Within LAK on r2SCAN geometries, CdTe (F-43m) at a substitutional Cu doping level of 4.5×10²⁰ cm⁻³ (Cd-site dopant fraction x = 3.12%) (periodic doping, neutral charge state, lattice vectors held at pristine r2SCAN+rVV10 values, SOC off) (remark: not checked against measurements) is found to have a mean energy of the minority-spin Cu d level in the valence band (above the valence band edge) of -0.25 eV, a bottom of the minority-spin Cu d level in the valence band (above the valence band edge) of -0.52 eV, a top of the minority-spin Cu d level in the valence band (above the valence band edge) of -0.130 eV, a filling of the minority-spin Cu d level in the valence band of 96 % and a share on Cu of the minority-spin Cu d level in the valence band of 31 %.